adsorbate-free Ir(111), surface Ir atom (bonded to 9 Ir, and to Si of the adsorbate; 0.1 Å above the adsorbate-free surface's top heavy atom) beside reacted SiH3 (split into SiH (on Ir) and 2 × H (on Ir)), θ = 0.98 nm⁻²; r2SCAN+rVV10 (remark: other products may be lower); shortest Ir–Ir bond length: 2.64 angstrom; longest Ir–Ir bond: 2.88 angstrom; length of the Ir-Si bond to the adsorbed species: 2.28 angstrom